Calculations on MgCdHgMnO4 (Cm) (on the lattice of MgCdHgZnO4) with LDA yield a net magnetic moment of 0.58 μB/atom.

With BLYP, we obtain for tetragonal Au$_{2}$CoSc$_{3}$ (P4/mmm, tetragonal) a net magnetic moment of 0.10 μB/atom.